DFT results

Crystal; Space group; Case; Method; Result
Cu₂S₃Sn; Cc; +2.4% biaxial strain in the (001) plane; PBE; "strain energy 8.736 meV/atom; average in-plane stress (tensile positive) 2.872 GPa"
LaGaSc2O6; R3; -3.6% biaxial strain in the (10-10) plane; PET-OMAD-S+D3(BJ) (machine-learned potential); "strain energy 19.30 meV/atom; average in-plane stress (tensile positive) -7.098 GPa"
Bi₃SbSeTe₅; Cm; -1% biaxial strain in the (100) plane; PBE+D3(BJ); "strain energy 1.389 meV/atom; average in-plane stress (tensile positive) -0.693 GPa"
NaHS; P21/m; +5.4% shear strain between [001] and [010]; PBEsol; "strain energy 1.014 meV/atom; tangential stress 0.379 GPa"
CoNi3Si8; Cmmm; +4.5% uniaxial strain along [010]; GFN1-xTB (tight binding); "strain energy 0.757 meV/atom; uniaxial stress σ (positive in tension) 0.161 GPa"
CaO₂Zn; P4̄m2; -0.75% biaxial strain in the (001) plane; PBEsol; "strain energy 0.587 meV/atom; average in-plane stress (tensile positive) -0.862 GPa"
GaInN₂; P3m1; -1% uniaxial strain along [0001]; PBE; "strain energy 1.106 meV/atom; uniaxial stress σ (positive in tension) -2.417 GPa"
YInN2; P4/nmm; +0.75% biaxial strain in the (001) plane; PBE; "strain energy 1.167 meV/atom; average in-plane stress (tensile positive) 1.775 GPa"
Au₂Ni₃Sn₂; C2/m; +1.5% uniaxial strain along [001], other dimensions held; PET-OMat-S (machine-learned potential); "strain energy 2.034 meV/atom; uniaxial stress σ (positive in tension) 2.434 GPa"
C₂CsLuO₆; C2/c; +2% uniaxial strain along [100], other dimensions held; r2SCAN; "strain energy 1.255 meV/atom; uniaxial stress σ (positive in tension) 1.853 GPa"
hexagonal diamond Sn; -; -2% biaxial strain in the (11-20) plane; PET-OMat-S (machine-learned potential); "strain energy 6.985 meV/atom; average in-plane stress (tensile positive) -1.510 GPa"
S₂W; -; isolated sheet, +3% biaxial strain in its plane; GFN1-xTB (tight binding); "strain energy 22.01 meV/atom; average in-plane stress σ_2D (+ tensile, − compressive) 3.739 N/m"
Hg₂STe; P3m1; -0.5% biaxial strain in the (0001) plane; PBEsol; "strain energy 0.361 meV/atom; average in-plane stress (tensile positive) -0.389 GPa"
HfZrO4; P-4m2; +1.2% uniaxial strain along [001]; revPBE; "strain energy 1.130 meV/atom; uniaxial stress σ (positive in tension) 2.536 GPa"
SiGe; P-6m2; -1.5% biaxial strain in the (10-10) plane, other dimensions held; Tersoff (force field); "strain energy 6.564 meV/atom; average in-plane stress (tensile positive) -3.403 GPa"
rock-salt GeC; Fm-3m; -3% biaxial strain in the (001) plane; PET-OMat-S (machine-learned potential); "strain energy 22.24 meV/atom; average in-plane stress (tensile positive) -11.68 GPa"